First-principles data

r²SCAN+rVV10 gives a surface O atom (bonded to Si, and to W of the adsorbate; 0.3 Å below the adsorbate-free surface's top heavy atom) beside the adsorbed product of the step O-WCl4* + H2O → O-WCl3(OH)* + HCl (earlier: WCl5 binds at O-H and loses Cl as HCl) on SiO2(101) (α-cristobalite, single SiOH: 4.9 nm⁻²) (coverage 0.61 per nm²) (remark: the product may have lower forms) a d(O–Si) of 1.65 Å and an O(surface)-W(adsorbate) bond distance of 1.87 Å.